At the r2SCAN with semicore states level, an In atom (bonded to 5 O at 2.09 to 2.22 Å) in amorphous-phase In2O3 (pristine structure from quench run 2) (remark: such values missed their lab check, which had only other elements; a learned potential made the glass) shows a ¹¹⁵In C_Q of 251 MHz.
At the PBEsol on rescaled r2SCAN geometries level, a free-standing 0.21 nm thick (100) film of TiN (Fm-3m) (1 atomic layer) shows a density of states at the Fermi level of 0.994 states/(eV atom).